Calculated properties

Calculations on wurtzite AlN alloyed with In at 8.33% of the cation sites ((0001) film, biaxial strain ε = -1%, one Al₄₄In₄N₄₈ quasirandom cell, lowest-lying unconstrained +P to −P path found, 48 f.u.) with LDA (remark: not checked against measurements) yield a switching barrier Eb of 99.8 meV per formula unit.
With r2SCAN+rVV10, we obtain for gadolinium-doped Hf₀.₅Zr₀.₅O₂ in the polar Pca2_1 phase, Gd on 6.25% of cation sites with compensating V_O on 1.56% of O sites ((111) epitaxial film, biaxial strain of -2%, alloy modelled by one Hf₁₅Zr₁₅Gd₂O₆₃ SQS, spatially uniform switching where the spacer layers turn polar and the polar layers turn into spacers) (remark: not checked against measurements) a switching barrier Eb of 45.2 meV per formula unit, a ΔE between final and initial polarization states, E_final − E_initial, with dopants kept on their original sites of 20.6 meV per formula unit, a Ps = ΔP/2 along the c axis of 52.8 μC/cm² and a spontaneous polarization in the film thickness direction of 31.5 μC/cm².
Calculations on polar orthorhombic (Pca21) ZrO2 with Lu on 6.25% of the cation sites and compensating vacancies on 1.56% of the O sites (stress-free, one quasi-random Zr30Lu2O63 cell, uniform polarization reversal with oxygen crossing the cation planes, through Pbcm) with r2SCAN (remark: not checked against measurements) yield a switching barrier Eb of 147.9 meV per formula unit, a ΔE between final and initial polarization states, E_final − E_initial, with dopants kept on their original sites of 2.0 meV per formula unit and a Ps = ΔP/2 along the c axis of 67.6 μC/cm².
Calculations on polar orthorhombic Hf₀.₅Zr₀.₅O₂ with Si substituting for 6.25% of the cations (film orientation (001), biaxial strain -3%, one Hf₁₅Zr₁₅Si₂O₆₄ SQS, switching path: uniform, via tetragonal) with r2SCAN+rVV10 (remark: not checked against measurements) yield a switching barrier Eb of 87.2 meV per formula unit, a ΔE between final and initial polarization states, E_final − E_initial, with dopants kept on their original sites of 20.2 meV per formula unit and a Ps = ΔP/2 along the c axis of 57.2 μC/cm².
Calculations on O-deficient orthorhombic Pca2_1 Hf₀.₅Zr₀.₅O₂ with uncompensated vacancies on 3.12% of the O sites (unstressed, a single quasi-random Hf₁₆Zr₁₆O₆₂ supercell, uniform P reversal in which polar and spacer layers trade places) with r2SCAN+rVV10 (remark: not checked against measurements) yield a switching barrier Eb of 64.8 meV per formula unit, a ΔE between final and initial polarization states, E_final − E_initial, with dopants kept on their original sites of 15.8 meV per formula unit and a Ps = ΔP/2 along the c axis of 55.0 μC/cm².
With HSE06 on r2SCAN+rVV10 geometries, we obtain for polar orthorhombic (Pca21) HfO2 with Mg on 3.12% of the cation sites and compensating vacancies on 1.56% of the O sites ((111) film at +3% biaxial strain, one quasi-random Hf31MgO63 cell, uniform polarization reversal with oxygen crossing the cation planes, through Pbcm) (remark: not checked against measurements) a switching barrier Eb of 198.8 meV per formula unit.
Calculations on HfO₂ in the polar orthorhombic Pca2_1 phase ((001) film, ε_biax = 0%, homogeneous ferroelectric switching with a tetragonal intermediate structure) with RPA@r2SCAN on r2SCAN+rVV10 geometries (remark: not checked against measurements) yield a switching barrier Eb of 88.2 meV per formula unit.
Calculations on wurtzite GaN with B on 16.7% of the cation sites ((0001) film at +2% biaxial strain, one quasi-random Ga40B8N48 cell, uniform polarization reversal through the layered hexagonal structure) with PBEsol (remark: not checked against measurements) yield a switching barrier Eb of 377.9 meV per formula unit and a ΔE between final and initial polarization states, E_final − E_initial, with dopants kept on their original sites of 2.3 meV per formula unit.